DFT results

Al2SbAs (Cmmm), 1/1 superlattice
functional: DFT (PBEsol)
hole eff. mass (directional harmonic avg.): 0.348 mₑ
modulus of rigidity (Hill average): 20.54 GPa
Young's modulus (Voigt–Reuss–Hill average): 54.94 GPa
highest phonon frequency at q = 0 for the cell used in the calculation: 360.7 1/cm
median optical excitation energy: 3.795 eV
polycrystalline Poisson's ratio ν (Hill average): 0.337

potassium indium oxide (KInO2) (P63/mmc)
functional: LDA (VWN)
remark: doubtful
hole eff. mass (directional harmonic avg.): 1.704 mₑ

SrMg2AsP (Cmme), 2 + 2 superlattice
functional: r2SCAN meta-GGA
remark: doubtful
hole eff. mass (directional harmonic avg.): 0.495 mₑ

Cu2InAlS2TeSe (P1), 2/2 superlattice
functional: r2SCAN meta-GGA
hole eff. mass (directional harmonic avg.): 0.430 mₑ

Ac2H2ClFI2 (R3m), 1/1 superlattice
functional: r2SCAN+D3(BJ)
hole eff. mass (directional harmonic avg.): 1.816 mₑ

FrCsPtH2 (P4/mmm), 2 + 2 superlattice
functional: vdW-DF2
remark: doubtful
hole eff. mass (directional harmonic avg.): 3.049 mₑ

Sc2SeSF2 (P4mm), 1/1 superlattice
functional: optB86b-vdW
hole eff. mass (directional harmonic avg.): 0.490 mₑ

cesium lanthanum cadmium sulfide (CsLaCdS3) (Cmcm)
functional: DFT (PBEsol)
remark: doubtful: two programs disagree under PBEsol
hole eff. mass (directional harmonic avg.): 0.841 mₑ

magnesium aluminum gallium selenide (MgAlGaSe4) (P2), 2/2 superlattice
functional: SCAN
remark: doubtful
hole eff. mass (directional harmonic avg.): 1.051 mₑ

BeMg2SSe2 (Imm2)
functional: optPBE-vdW
remark: doubtful
hole eff. mass (directional harmonic avg.): 0.559 mₑ

Li2MnBr2Cl2 (Cmmm), 1/1 superlattice
functional: r2SCAN meta-GGA
remark: doubtful
hole eff. mass (directional harmonic avg.): 1.735 mₑ

CaCdSi2O6 (P4/mmm), 1/1 superlattice
functional: HLE17
remark: doubtful
hole eff. mass (directional harmonic avg.): 1.295 mₑ

LiAuS (Cmcm)
functional: TM
remark: doubtful
hole eff. mass (directional harmonic avg.): 0.569 mₑ

K6OSeS (P3m1), 1/1 superlattice
functional: optB88-vdW
hole eff. mass (directional harmonic avg.): 1.487 mₑ

LaGaTeSe (Pm), 2/2 superlattice
functional: r2SCAN meta-GGA
hole eff. mass (directional harmonic avg.): 0.366 mₑ
median optical excitation energy: 3.674 eV

SnO (Pmn21)
functional: GLLB-SC
remark: doubtful
hole eff. mass (directional harmonic avg.): 0.819 mₑ